First-principles data

Within rMS-RPBEl, a neutral germanium-on-boron antisite defect (Ge_B) in B1 Ge1 Nb2 (P6₃/mmc, no. 194) (32-atom cell) (remark: doubtful) is found to have an electronic DOS in a window of about ±0.4 eV centered on the Fermi energy of 0.449 states/eV per atom.
The (100) surface of Co2Pt5Ni3 (C2/m) (16.3 Å film) was studied in DFT (PBEsol), where its electronic DOS in a window of about ±0.2 eV centered on the Fermi energy equals 1.325 states/eV per atom, its spin polarization around the Fermi energy equals -59.66 % and its highest spin magnetic moment among all atomic sites equals 2.034 Bohr magnetons.